{"compound": "UCuP2", "space_group": "I4/mmm", "method": "r2SCAN", "electronic DOS in a window of about ±0.4 eV centered on the Fermi energy [states/eV per atom]": 0.744, "spin polarization near the Fermi level [%]": 64.02, "maximum local spin moment [μB]": 1.950}
{"compound": "Nb2Mo2S3Se5", "space_group": "P3m1", "method": "LDA", "electronic DOS in a window of about ±0.4 eV centered on the Fermi energy [states/eV per atom]": 0.460}